| formula | symmetry | theory | result |
|---|---|---|---|
| La4As3 | I-43d | r2SCAN+rVV10 | states at the Fermi level per eV per atom of its element (La 5d) 1.46; states at the Fermi level per eV per atom of its element (La 4f) 0.16; states at the Fermi level per eV per atom of its element (As 4s) 0.010; states at the Fermi level per eV per atom of its element (As 4p) 0.17 |
| Zr2CoAs | Amm2 | r2SCAN | nearest neighbours (Co–As) 2.51 Å; nearest neighbours (Zr–Co) 2.66 Å |
| MgAu$_6$Ge | I4/mmm | HSE06 | calculated band gap 0.00 eV |
| Chevrel-phase PbMo$_6$Se$_8$ | - | r2SCAN | mean Bader basin volume (Pb) 25.1 Å³; mean Bader basin volume (Mo) 14.2 Å³; mean Bader basin volume (Se) 26.7 Å³ |
| Y$_4$IrAg$_3$ | P4/mmm | r2SCAN | absorption of a small sphere in water (400 to 700 nm) 29 μm²/μm³; absorption of a small sphere in water (700 to 1350 nm) 8.6 μm²/μm³ |
| Li$_2$AcPuSe$_4$ | P2/m | r2SCAN+rVV10 | electron density of states mass 5.8 m_e; effective density of conduction states at 300 K 3.5e+20 per cm³; distance to the next conduction band of its spin 0.13 eV; distance to the conduction bottom of the other spin 0.12 eV; hole mass 9.6 m_e; hole density of states mass 6.3 m_e |
| Ba$_3$B$_6$O$_{11}$(OH)$_2$ | Pc | r2SCAN | nearest neighbours (H–O) 0.98 Å; nearest neighbours (B–O) 1.33 Å; nearest neighbours (Ba–O) 2.70 Å |
| Pb2Sb2O7 | Fd-3m | r2SCAN | calculated band gap with spin-orbit coupling 0.00 eV |
| Sc2Ru3Ga | R-3m | r2SCAN | shear modulus 53.1 GPa; Young's modulus 144 GPa; Poisson ratio 0.36; density 7.81 g/cm³; hydrostatic bulk modulus 166 GPa; universal anisotropy index 0.89 |
| Ti$_3$Nb$_2$Ga | P$\bar{3}$m1 | r2SCAN | electrons per atom (filled shells, Ti 3d) 2.8; band centre from the Fermi level (filled shells, Ti 3d) -1.24 eV; electrons per atom (filled shells, Nb 4d) 4.5; band centre from the Fermi level (filled shells, Nb 4d) -1.42 eV; electrons per atom (filled shells, Ga 4s) 1.2; band centre from the Fermi level (filled shells, Ga 4s) -6.80 eV |
| Na$_3$ScU$_2$N$_6$ | C2/m | r2SCAN | calculated band gap 1.39 eV |
| Rb$_2$VSe$_3$ | C2/m | HSE06 | sizes of the largest moments within atomic spheres (V) 0.78 μB |